First-principles data

NF₃ on the fully Si–CH₃ terminated Si(111) surface, 0.87 intact molecules per nm² by rev-vdW-DF2//r2SCAN+rVV10 (remark: not checked against measurements) => E_ads (negative for stable adsorption) -0.11 eV